At the r²SCAN-L level, Sr at the Ba position (Sr_Ba) in Ba2Mg17 (No. 166) (1 in every 4 substituted) shows a DOS near EF (about ±0.4 eV) of 0.511 states/eV per atom.
According to r2SCAN meta-GGA, Ga substituting for Ge (next to 2 C and 2 Ge) in Ge4SiC (I-4m2) (1 in 20) has a DOS near EF (about ±0.4 eV) of 0.128 states/eV per atom.
According to PET-OMat-S (machine-learned potential), a neutral vacancy on the Pd sublattice (V_Pd) in Ba2PdSn3 (No. 69) (24-atom simulation cell, with respect to the elemental phases) has a defect formation enthalpy ΔHf of 1.28 eV.
At the DFT (PBEsol) level, a neutral vacancy on the Si sublattice (V_Si) (4-fold site) in Ca2Cu4ZnSi3 (No. 115) (30-atom simulation cell, with respect to the elemental phases) shows a defect formation enthalpy ΔHf of 2.05 eV.
At the r2SCAN meta-GGA level, K at the Li position (K_Li) in a sheet of Li2PdI6 (1 in every 8 substituted) shows an a-axis length of 7.271 Å, a distance between the outermost atomic planes of 3.325 Å, a ⟨d⟩ from the doped site to its 6 NNs of 3.304 Å and a relative variation of the area per atom of 4.144 %.
At the DFT (PBEsol) level, TiTaO4 (P2/c) shows a volume of 11.0 Å³ per atom.
According to HSE06 hybrid DFT, Ba5ZnCd5 (Amm2) has a DOS near EF (about ±0.4 eV) of 0.776 states/eV per atom.
At the MVS level, Ga substituting for Sn in a sheet of ZrSnSe4 (25% Ga) shows a workfunction of 6.70 eV.
According to r2SCAN meta-GGA, a (100)-oriented film of RhPt2Zn (~8 Å thick ({110} of the parent tetragonal lattice), outermost Pt replaced by Pd) has a workfunction of 4.75 eV.
According to HSEsol, the (101) surface of Hf3Ru2Ir (No. 123) (film thickness 9.2 Å) has a workfunction of 3.47 eV.
At the PET-OMat-S+D3(BJ) (machine-learned potential) level, Ag2GeTe3 (No. 36) shows a ΔEf of 0.01 eV/atom.
According to HLE17, Pb at the Mg position (Pb_Mg) in SrMg2InGe (No. 107) (1 in every 10 substituted) has a DOS near EF (about ±0.4 eV) of 0.356 states/eV per atom.